[r2SCAN+SOC] SrPdGa [P-6m2] (remark: doubtful): mean carrier speed at the Fermi energy = 5.463 10⁵ m/s
[PET-OMAD-S (machine-learned potential)] YSi [P21/m]: modulus of rigidity (Hill average) = 60.95 GPa, aggregate Young's modulus Y (VRH) = 148.6 GPa, Poisson's ratio νH in the Hill approximation = 0.219, longitudinal sound velocity vl (polycrystalline) = 6.061 km s⁻¹, transverse wave speed cT in a polycrystalline solid = 3.634 km s⁻¹, Debye temperature from elastic constants = 433.5 K
[rVV10] ordered Si0.25Ge0.75S [Cm]: K0 = 29 GPa
[HSE06+D3(BJ)] Al3GaTe2SeS [Cm]: formation energy from the elements = -0.60 eV/atom
[WC] Ba2AgP [R3m]: hole conductivity effective mass (directional harmonic mean) = 0.805 m_0
[HSE06] Al5N2P2As [Imm2]: calculated lowest direct band-gap energy E_dir = 2.436 eV
[HSEsol] MoCr5 [C2/m]: DOS within ~0.2 eV of EF = 0.441 states/eV per atom
[GGA-PBEsol] AuIn [P63/mmc]: DOS within ~0.2 eV of EF = 0.457 states/eV per atom, mean carrier speed at the Fermi energy = 9.670 10⁵ m/s, direction-averaged Drude plasma frequency = 7.686 eV, Drude ħω_p (ab-plane component) = 7.923 eV, intraband plasma energy for polarisation parallel to the c axis = 7.190 eV, directionally averaged resistivity–mean free path product = 9.407 10⁻¹⁶ Ω m²